| compound | space group | theory | result |
|---|---|---|---|
| Cs2(UO2)2(SO4)3 | P-421m, #113 | r²SCAN | per-atom electron population of the occupied S(3p) states 1.2; mean energy of the filled sulfur 3p states measured from the valence band edge -6.08 eV; per-atom electron population of the occupied O(2p) states 4.7; mean energy of the filled oxygen 2p states measured from the valence band edge -2.69 eV |
| C14H21BrO3 | P21, #4 | r²SCAN+rVV10 | formation energy per atom -0.18 eV/atom |
| La3YIr2 | C2/m, #12 | r²SCAN | average QTAIM atomic volume of La 31.2 Å3; average QTAIM atomic volume of Y 18.2 Å3; average QTAIM atomic volume of Ir 38.0 Å3 |
| LaZnGeF | P4/nmm, #129 | r²SCAN | ε″ (interband, 0.5 eV) 6.3; ε″ (interband, 0.75 eV) 3.7; ε″ (interband, 1 eV) 3.1; ε″ (interband, 1.25 eV) 5.0; ε″ (interband, 1.5 eV) 8.6; ε″ (interband, 2 eV) 12 |